Compound  Space group  Case  Functional  Remark  Result
Mn2Fe4Pt3Ni3  P4mm  -  DFT (PBEsol)  doubtful: differences from other cells or methods may come from unequal k-meshes, smearings or other settings  max. atomic spin moment m$_{s}$ 3.337 μ_B
Fe1 Sc6 Se2  P$\bar{6}$2m, hexagonal  -  DFT (PBEsol)  -  bulk modulus 84 GPa
hcp Ba  P63/mmc  -  DFT (PBEsol)  -  N(E) within ~0.2 eV of E$_{F}$ 1.542 states/eV per atom; mean Fermi velocity ⟨v$_{F}$⟩ 2.714 10⁵ m/s
Mo2 S3 Se1  -  freestanding sheet  sX-LDA  doubtful  ionization potential 6.42 eV